Calculated properties

Compound	Space group	Case	Theory	Remark	Result
ordered Sn0.25Ge0.75	Fmm2	-	PW91	-	near-Fermi-level density of states (DOS, window half-width ≈ 0.4 eV) 0.098 states/eV per atom
Nb2TiTaO8	Pmmm	-	HSE06	-	maximum local spin moment 0.527 μ_B
ordered W0.5Mo0.5O3	Pm	isolated sheet, 2L	r2SCAN	doubtful	EA 7.1 eV
Ni2CuZn3	P4/mmm	(110) surface, 7.6 Å film	PBEsol	-	E_surf 1.7 J/m²
MoTa3Se8	Cm	-	optB88-vdW	-	near-Fermi-level density of states (DOS, window half-width ≈ 0.4 eV) 0.596 states/eV per atom
rhombohedral CrCl3	R-3	sheet, 1 layer	LDA	-	ionization potential 6.7 eV
ordered W0.75Mo0.25Se2	Pmm2	neutral W-on-Se antisite (site 2 of 4), 24-atom cell, chemical potentials of the pure elements	rev-vdW-DF2	-	defect formation enthalpy ΔHf 5.7 eV
Sn2TiSr2BaO9	P-3m1	-	PBE	doubtful	hole eff. mass (directional harmonic avg.) 1.099 mₑ
W2S3Se	Cm	sheet, 2 layers	LDA	-	hole eff. mass (directional harmonic avg.) 0.954 mₑ
Li4C2PN3	Amm2	(110) surface, 8.0 Å film	r2SCAN	doubtful: it includes the strain energy of another functional's geometry	E_surf 0.1 J/m²
ordered K0.8Na0.2Cl(100) surface	C2/m	film thickness 12.8 Å	LDA	-	E_surf 0.5 J/m²
SnGeSi4(11-20) surface	P3m1	H-capped slab of thickness 4.0 Å	LDA	-	calculated minimum vertical band gap 1.927 eV
Sn2Ag5Zr	Pmm2	Cd-for-Sn substitution (site 1 of 2), 1/8 substitution	r2SCAN	-	lattice parameter a 4.736 Å; lattice constant b 5.995 Å; lattice constant c 5.484 Å; ⟨dNN⟩ (dopant site, 12-fold coordination) 2.985 Å; relative variation of the volume per atom -1.066 %
ordered Sn0.5Ge0.5Se	Pmc2_1	neutral Sn vacancy, 32-atom cell, chemical potentials of the pure elements	SCAN	doubtful: it includes the strain energy of another functional's geometry	defect formation enthalpy ΔHf 1.9 eV
MgLaAuAl	F-43m	(110) surface, 7.6 Å film	optB88-vdW	-	near-Fermi-level density of states (DOS, window half-width ≈ 0.2 eV) 0.773 states/eV per atom
SnGeSi6C8	Cm	-	PBE+D3	-	hole eff. mass (directional harmonic avg.) 0.561 mₑ